First-principles data

At the r²SCAN level, Al [Fm-3m] (in tension along [100], other stresses relaxed) shows a distance between the Al-Al neighbours that the load stretches most (at 12.5% tensile strain) of 2.966 Å, a distance between the Al-Al neighbours that the load stretches most (at 15% tensile strain) of 3.000 Å and a distance between the Al-Al neighbours that the load stretches most (at 17.5% tensile strain) of 3.034 Å.